We ran MS-PBEl on SrLaAg2Sn2 (P-3m1, trigonal) and found that its atomic volume is 28 Å³/atom.